Simulation summary

DFT (r2SCAN) run on Sc3Pt2Ga3, (10-10) film, about 12 Å thick (on the ordered crystal's own axes) finished: DOS within ~0.2 eV of EF = 0.503 states/eV per atom
HSE12 run on Sc2InN (Cmcm), (001) surface, 6.7 Å film finished: DOS within ~0.2 eV of EF = 0.300 states/eV per atom